| Crystal | Space group | Functional | Free-carrier plasma frequency [eV] | rms band velocity at the Fermi level [×10⁵ m/s] | Interconnect figure of merit ρλ [×10⁻¹⁶ Ω m²] | ħω_p,min [eV] | Maximum Drude plasma frequency [eV] | ρλ product along the best axis [×10⁻¹⁶ Ω m²] |
|---|---|---|---|---|---|---|---|---|
| InZr$_{4}$Se$_{8}$ | R$\bar{3}$m | r²SCAN+rVV10 | 1.98 | 3.53 | 46.7 | 0.75 | 2.36 | 33.2 |
| Ba$_{4}$AsSBr$_{2}$ | P2/m | r²SCAN+rVV10 | 2.84 | 5.97 | 36.7 | 2.80 | 2.86 | 36.0 |
| La2PdAl | P4/mmm | r²SCAN | 3.51 | 5.01 | 21.1 | 3.40 | 3.57 | 20.4 |
| LaRuIrGe$_{2}$ | I$\bar{4}$m2 | r²SCAN | 4.14 | 5.03 | 16.2 | 3.18 | 5.57 | 9.32 |
| Cu$_{2}$InSn$_{2}$ | C2/c | r²SCAN | 5.48 | 9.00 | 15.9 | 5.38 | 5.57 | 14.7 |
| Zr$_{2}$AlSb$_{3}$ | P$\bar{4}$m2 | r²SCAN | 3.72 | 6.11 | 23.2 | 1.52 | 4.43 | 16.4 |
| V$_{4}$WFe$_{5}$ | P4/mmm | r²SCAN | 4.04 | 3.22 | 11.0 | 3.09 | 4.44 | 9.33 |
| ordered Rb$_{0.5}$Na$_{0.5}$In$_{2}$ | P6/mmm | r²SCAN | 2.89 | 5.85 | 35.3 | 2.51 | 3.06 | 31.4 |
| MgNiZn$_{3}$ | P1 | r²SCAN | 4.71 | 6.62 | 15.7 | 3.91 | 5.42 | 12.7 |
| Co$_{3}$Si | I4/mcm | r²SCAN | 2.57 | 1.93 | 15.5 | 2.50 | 2.60 | 14.5 |
| Sr2Rh3Sb2 | C2/m | r²SCAN | 2.95 | 3.82 | 25.1 | 1.04 | 3.77 | 15.9 |
| Hf$_{2}$Fe$_{5}$SiB$_{2}$ | P4/mbm | r²SCAN | 1.99 | 2.04 | 28.3 | 1.59 | 2.62 | 18.5 |
| Ba$_{4}$Hg$_{3}$Tl | I4/mmm | r²SCAN | 3.85 | 5.72 | 20.1 | 3.84 | 3.88 | 19.9 |
| CrNiP2 | Pmc21 | r²SCAN | 1.91 | 2.36 | 35.1 | 1.63 | 2.27 | 27.5 |
| NiRh$_{3}$Ir$_{3}$ | P6$_{3}$/m | r²SCAN | 3.72 | 2.38 | 9.57 | 2.83 | 5.06 | 5.42 |
| Y8ZnSe4S3 | R-3m | r²SCAN | 3.42 | 4.71 | 21.7 | 2.92 | 3.65 | 19.1 |